Al7P4As3 [Cm, #8], neutral Al-site vacancy (site 4 of 7), 42-atom supercell by r²SCAN → net spin moment of the cell 3 μB, largest spin moment on one atom 0.374 μB
CdZn7O8 [Pmm2], neutral Zn vacancy (site 4 of 4), 32-atom cell by PBEsol (remark: doubtful: the moment doesn't fit the electron count, so bands are partly filled on this k-mesh) → net spin moment of the cell 1.429 μB, largest spin moment on one atom 0.266 μB
Fr2AsP2 [Fmmm, #69], neutral Fr-site vacancy (8-fold site), 30-atom supercell by PBEsol (remark: doubtful) → net spin moment of the cell 0.412 μB, largest spin moment on one atom 0.022 μB
zirconia [Pca2_1, #29], substitutional Y impurity at the Zr site, 1/8 substitution by WC → net spin moment of the cell 0.986 μB, largest spin moment on one atom 0.338 μB
ordered In0.25Ga0.75Se [Pmm2, #25], substitutional Sb impurity at the Se site (site 2 of 4), 1/16 substitution by r2SCAN+D3(BJ) (remark: doubtful) → net spin moment of the cell 0.188 μB, largest spin moment on one atom 0.052 μB
ferroelectric orthorhombic hafnium oxide, substitutional Y impurity at the Hf site, 6.25% Y doping by PBEsol (remark: doubtful: the moment doesn't fit the electron count, so bands are partly filled on this k-mesh) → net spin moment of the cell 0.845 μB, largest spin moment on one atom 0.063 μB
Ca2Al2O5 [Ima2], Rh substituting for Ca, 1 in 8 by r²SCAN → net spin moment of the cell 1 μB, largest spin moment on one atom 0.818 μB
delafossite copper gallium oxide, substitutional Zr impurity at the Cu site, 25% Zr doping by TASK (remark: doubtful: the moment doesn't fit the electron count, so bands are partly filled on this k-mesh) → net spin moment of the cell 2.881 μB, largest spin moment on one atom 1.064 μB
Sr2FeNiO6 [Fm-3m], neutral O vacancy, 40-atom cell by HSEsol (remark: doubtful) → net spin moment of the cell 16 μB
potassium dititanate [C2/m, #12], substitutional P impurity at the O site (next to 1 Ti), 1/20 substitution by r2SCAN+D3(BJ) → net spin moment of the cell 1 μB, largest spin moment on one atom 0.452 μB
LiZn2GaO4 [I-42m, #121], substitutional Cu impurity at the Zn site, 1/8 substitution by r2SCAN+D4 → net spin moment of the cell 1 μB
Mn2ZnC [R-3m], Ge substituting for C, 1 in 7 by r²SCAN (remark: doubtful) → net spin moment of the cell 36.63 μB
lithium zinc phosphate [I-4, #82], substitutional Ge impurity at the P site, 1/5 substitution by r²SCAN → net spin moment of the cell 1 μB, largest spin moment on one atom 0.170 μB
SrTlSCl [R3m], neutral Cl vacancy, 28-atom cell by rVV10 (remark: doubtful: the moment doesn't fit the electron count, so bands are partly filled on this k-mesh) → net spin moment of the cell 0.814 μB, largest spin moment on one atom 0.026 μB
CaMg2S3 [Immm], neutral Mg vacancy, 30-atom cell by r2SCAN+rVV10 (remark: doubtful: the moment doesn't fit the electron count, so bands are partly filled on this k-mesh) → net spin moment of the cell 1.482 μB, largest spin moment on one atom 0.234 μB
K2HF [R-3m, #166], neutral K-site vacancy, 52-atom supercell by r²SCAN → net spin moment of the cell 1 μB, largest spin moment on one atom 0.166 μB